First-principles data

Formula  Space group  Case  Functional  Remark  Result
ordered Sr0.75Ca0.25O  #221  N at the O position (next to 6 Sr), 1 out of 16  SevenNet-0 (machine-learned potential)  -  substitutional energy 5.52 eV
cobalt digermanide  #12  -  DFT-LDA  doubtful: it includes the strain energy of another functional's geometry  formation energy -0.13 eV per atom
corundum-type vanadium sesquioxide  #167  (10-11) surface, 6.0 Å thin film  BEEF-vdW  -  DOS near E_F (about ±0.2 eV) 0.391 states/eV per atom; spin polarization near the Fermi level 99.78 %; maximum local spin moment 2.132 μ_B
Ag2In9Sr3  #12  -  r²SCAN+D3(BJ)  -  DOS near E_F (about ±0.4 eV) 0.251 states/eV per atom
BaAu11Zn  C2/m  In substituting for Au (next to 8 Au and 2 Zn), 4.55% In  DFT (r2SCAN)  -  unit-cell edge length a 5.542 angstrom; cell parameter along the b axis 12.95 angstrom; length of lattice vector c 7.449 angstrom; average bond length at the dopant site (10 nearest neighbors) 2.889 angstrom; relative change in volume per atom 1.573 %
MoSe2Te2Ti  #156  Bi at the Se position (next to 3 Ti), 1 out of 8  rev-vdW-DF2  -  DOS near E_F (about ±0.4 eV) 0.501 states/eV per atom
Sc4P3Te  P63/mmc  neutral Sc vacancy (3-fold site), 48-atom cell  MVS  -  DOS near E_F (about ±0.4 eV) 0.200 states/eV per atom
K3Ba6Bi2SbO3  C2/m  -  DFT (r2SCAN)  -  volume per atom 31.2 Å³/atom
GaLa4Sb  #15  (1 0 0) surface, 12.3 Å thin film  DFT (PBEsol)  -  DOS near E_F (about ±0.2 eV) 1.235 states/eV per atom
ordered AgGa0.5Al0.5O2  #82  neutral Ag monovacancy (site 2 of 2), 32 atoms/cell  DFT (PBEsol)  -  calculated maximum bandgap in the neighbourhood of the Fermi energy 0.589 eV; calculated occupied-unoccupied gap 0.000 eV
Zn3CdSSeTe2  Amm2  -  SevenNet-l3i5 (machine-learned potential)  -  bulk modulus B_0 50 GPa
Ba2PtGa  R3m  (11-20) surface, 9.0 Å film  PET-OMAD-S (machine-learned potential)  -  specific surface energy 0.44 J m⁻²
ScZrFeSi2  C2/m  -  hybrid DFT (HSE06)  -  volume per atom 15.8 Å³/atom
In2PSb  Pm  Al substituting for In (site 4 of 6), 1 in 12  r²SCAN+rVV10  -  substitutional energy -0.40 eV
L12 NbRu3  -  Sc at the Nb position, 1 out of 8  hybrid DFT (HSE06)  -  DOS near E_F (about ±0.4 eV) 0.892 states/eV per atom
Ba2GaNbO6  P4/mmm  -  DFT (r2SCAN)  -  unit-cell edge length a 4.030 angstrom; length of lattice vector c 8.176 angstrom